Calculated properties

Task: estimate the DFT (PBE) result for Ta5B2P (space group I4/mcm).
Answer: formation energy per atom -0.76 eV per atom